First-principles data

According to RPBE ΔSCF on r2SCAN+rVV10 geometries, a Sn atom (bonded to 4 F) of intact adsorbed SnF4 on clean Cu(111) (1.14 nm⁻² coverage) (remark: its lab check passed, but had no case like this; partly dissociated, with a bond stretched by over 18%; its calibration, in a metal, may not carry over) has a Sn 3d5/2 binding energy (referenced to the Fermi level, calibrated to one measured line) of 486.55 eV. At the PBEsol ΔSCF on r2SCAN+rVV10 geometries level, a Sn atom (in C4H12N2Sn; bonded to 2 N, and to 2 O of the surface) of the adsorbed product of the step O-H* + O-Sn(NMe2)3* → (O)2Sn(NMe2)2* + HNMe2 (earlier: Sn(NMe2)4 binds at O-H and loses NMe2 as HNMe2) on amorphous InGaZnO4 with 6.9 OH per nm² (coverage 0.86 per nm²) (remark: its lab check passed, but had no case like this; one small patch, and a learned potential made the glass; the surface is metastable, as it has a lower form; its calibration, in a metal, may not carry over; the product may have lower forms) shows a Sn 3d5/2 core-level binding energy (CLBE, from the surface's pre-adsorption vacuum level, aligned to one measured peak) of 490.68 eV. According to r2SCAN ΔSCF on r2SCAN+rVV10 geometries, a Sn atom (bonded to 4 N) of intact adsorbed Sn(NMe2)4 on bare TiN(100) (coverage 0.86 per nm²) (remark: its lab check passed, but had no case like this; its calibration, in a metal, may not carry over; at best metastable, as a reacted form is lower) has a Sn 3d5/2 binding energy (referenced to the Fermi level, calibrated to one measured line) of 486.93 eV. According to HSE06 ΔSCF on r2SCAN+rVV10 geometries, a Sn atom (bonded to 3 N, and to As of the surface) of intact adsorbed Sn(NMe2)4 on clean (110)-oriented GaAs surface (0.74 nm⁻² coverage) (remark: its lab check passed, but had no case like this; partly dissociated, with a bond stretched by over 18%; its calibration, in a metal, may not carry over) has a Sn 3d5/2 core-level binding energy (CLBE, from the surface's pre-adsorption vacuum level, aligned to one measured peak) of 491.13 eV. At the r2SCAN ΔSCF on r2SCAN+rVV10 geometries level, a Sn atom (in C6H18N3Sn; bonded to 3 N) of reacted Sn(NMe2)4 (split into C6H18N3Sn (on In) and C2H6N (on P)) on clean (110)-oriented InP surface (0.68 nm⁻² coverage) (remark: its lab check passed, but had no case like this; its calibration, in a metal, may not carry over; other products may be lower) shows a Sn 3d5/2 core-level binding energy (CLBE, from the surface's pre-adsorption vacuum level, aligned to one measured peak) of 490.55 eV.